Simulation summary

With DFT (r2SCAN), we obtain for RbCuAl(PO4)2 (P2_1/c, No. 14) a distance to the next valence band of its spin of 0.00 eV.
Calculations on Li3NbO4 (C2/m) with r2SCAN shifted to the HSE06 gap yield a refractive index at 589 nm (at 24° from a) of 1.92, a refractive index at 589 nm (along b) of 2.09 and a refractive index at 589 nm (at 36° from c) of 2.21.
With r2SCAN+U, we obtain for Ca3Ti2Si4O14 (C2/c) a mean Bader charge (Ca) of 1.65 e, a mean Bader charge (Ti) of 2.05 e, a mean Bader charge (Si) of 3.31 e and a mean Bader charge (O) of -1.59 e.
Calculations on ScGaSi (C2/m, No. 12) with DFT (r2SCAN) yield a colour CIELAB (L*) of 79, a colour CIELAB (a*) of 1, a colour CIELAB (b*) of 2 and a colour CIELAB (C*) of 2.
With r2SCAN+rVV10, we obtain for Sb-121 Mossbauer data on CaSbSe2F (P4/nmm, No. 129) an isomer shift against InSb (Sb) of -5.61 mm/s, a quadrupole coupling (Sb) of 6.00 mm/s, a field gradient Vzz (Sb) of -13.7 ×10²¹ V/m² and a field gradient's asymmetry (Sb) of 0.00.
Calculations on Sr3PtP4 (Immm, No. 71) with DFT (r2SCAN) yield an electrons per atom (filled shells, Pt 5d) of 8.9, a band centre from the Fermi level (filled shells, Pt 5d) of -4.04 eV, an electrons per atom (filled shells, P 3p) of 4.2 and a band centre from the Fermi level (filled shells, P 3p) of -3.48 eV.
With DFT (r2SCAN), we obtain for Ag3In2Sn (Cmcm) a nearest neighbours (Ag–Ag) of 2.82 Å, a nearest neighbours (Ag–In) of 2.86 Å and a nearest neighbours (Ag–Sn) of 2.89 Å.
With DFT (r2SCAN), we obtain for Ba2Ca3Zn2 (Cmmm, No. 65) a states at the Fermi level of 0.99 per eV per atom.
With DFT (r2SCAN), we obtain for the 193Ir Mössbauer spectrum of Y3IrB7 (Cmcm) an isomer shift against Ir metal (Ir) of 0.10 mm/s.
With hybrid DFT (HSE06), we obtain for Ba4RuIr2O10 (Cmc2_1, No. 36) a theoretical band gap of 1.4 eV.
Calculations on CaGaTeO5 (C2/c, No. 15) with DFT (r2SCAN) yield a states at the Fermi level per eV per atom of its element (Ca 3d) of 0.013, a states at the Fermi level per eV per atom of its element (Ga 4s) of 0.006, a states at the Fermi level per eV per atom of its element (Ga 4p) of 0.026, a states at the Fermi level per eV per atom of its element (Te 5s) of 0.25, a states at the Fermi level per eV per atom of its element (Te 5p) of 0.031 and a states at the Fermi level per eV per atom of its element (O 2p) of 0.094.
Calculations on SrIrSn5 (P4/mmm) with DFT (r2SCAN) yield a mean Bader basin volume (Sr) of 18.2 Å³, a mean Bader basin volume (Ir) of 24.3 Å³ and a mean Bader basin volume (Sn) of 26.7 Å³.